Calculated properties

When the (11$\bar{3}$) surface of CaLaNiFeO$_{6}$ [Pc, #7] is calculated with r2SCAN meta-GGA (remark: may be polar), the surface energy per unit area is 1.24 J/m2.

We ran r2SCAN meta-GGA on the (110) surface of Li2CdGeS4 [I-4] and found that its surface energy per unit area is 0.64 J/m2.

When the (100) surface of Hf$_{3}$Zr$_{2}$Ni$_{2}$ [Cmmm, #65] (without spin polarization) is calculated with r2SCAN meta-GGA, the work function is 3.89 eV.

When Ca$_{2}$RuO$_{4}$ [P2$_{1}$/c, #14] is calculated with r2SCAN meta-GGA, the magnetization M is 0.29 Bohr magnetons per atom.

When Ti$_{10}$Si$_{3}$As$_{3}$ [P$\bar{6}$2m, #189] is calculated with r2SCAN meta-GGA, the volume is 15.5 Å³ per atom.

When double perovskite Ba$_{2}$YSbO$_{6}$ [Fm$\bar{3}$m, #225] is calculated with HSE06 hybrid DFT, the calculated minimum direct band gap is 5.73 eV and the calculated band gap including spin-orbit coupling is 5.72 eV.

We ran HSE06 hybrid DFT on KLiZrSe$_{3}$ [Cmcm, #63] and found that its calculated band gap is 1.66 eV.

When K6MnTe4 [P63mc] is calculated with HSE06 hybrid DFT, the calculated band gap is 2.54 eV.

When NbNi12Sb3 [P4/mmm] is calculated with r2SCAN meta-GGA, the crystallographic density D$_{x}$ is 9.67 g/cc, the energy relative to competing phases is 38 meV atom⁻¹, the cohesion energy is 4.50 eV atom⁻¹ and the density of states at the Fermi energy is 0.63 per eV per atom.

When the (001) surface of Cs$_{2}$Pd$_{3}$ [C2/m, #12] is calculated with r2SCAN meta-GGA, the work function is 1.77 eV.

We ran r²SCAN+U on the (110) surface of inverse spinel NiAl$_{2}$O$_{4}$ [Imma, #74] and found that its ionisation energy is 5.90 eV.

When anti-Ruddlesden–Popper Ca$_{4}$As$_{2}$O [I4/mmm, #139] is calculated with r²SCANh, the calculated minimum direct band gap is 2.33 eV, the crystallographic density D$_{x}$ is 3.42 g/cc and the energy relative to competing phases is -53 meV atom⁻¹.

When Ni$_{2}$CrS$_{4}$ [Imma, #74] is calculated with r2SCAN meta-GGA, the average discharge voltage to a 0.05 V cutoff vs. Li metal is 1.66 V, the capacity for lithium uptake on discharge to 0.05 V is 720 mAh/g and the volume expansion on discharge to 0.05 V vs. Li metal is 95 %.

We ran r2SCAN meta-GGA on Sr$_{3}$ZnTa$_{2}$O$_{9}$ [P$\bar{3}$m1, #164] and found that its shear modulus is 71 GPa and its Young's modulus E is 187 GPa.

We ran r2SCAN meta-GGA on Dy$_{2}$CuGe$_{4}$O$_{12}$ [P$\bar{1}$, #2] and found that its ΔE$_{f}$ is -2.29 eV atom⁻¹.

When the (10-10) surface of Ti2MnFe3 [P63/mmc] is calculated with r2SCAN meta-GGA, the surface energy per unit area is 2.52 J/m2.